Simulation summary

crystal  symmetry  system  theory  remark  ionization energy [eV]  expt.
alpha-BeO  -  (10-10) surface, t_film = 7.0 Å  PBE0@PBE  -  8.8  -
Bi2Te3  R-3m  2D sheet, N = 3 layers  r2SCAN+D3(BJ)  -  5.0  Bi2Te3 (R-3m): ionisation energy = 5.3 eV (photoemission threshold)
Janus SnSSe  P3m1  sheet, 4 layers  PBE+D3(BJ)  doubtful  5.5  -
pyrite-type RuTe2  -  (001) surface, t_film = 12.9 Å  PBE  -  4.8  -
LaCoSi  P4/nmm  (100) surface, t_film = 4.0 Å  r2SCAN  -  3.0  -
Mg5ZnO6  Cmmm  (010) surface, 6.3 Å film  r2SCAN  -  4.5  -
β-Si3N4  P63/m  (0001) surface, 7.3 Å film  WC  -  5.8  -
HfZrP2Cl2  -  2D sheet  r2SCAN  -  6.1  -
Al2GaP2As  Imm2  (010) surface, 11.7 Å film  HSE06@PBE  -  5.7  -
CdHg2SeTe2  P3m1  (11-20) surface, t_film = 4.6 Å  r2SCAN  -  5.4  -
CuPt-ordered In2AsSb  R3m  (11-20) surface, 6.7 Å film  PBEsol  -  4.8  -
alpha-GeTe  -  (11-20) surface, t_film = 8.4 Å  PBE  -  4.7  -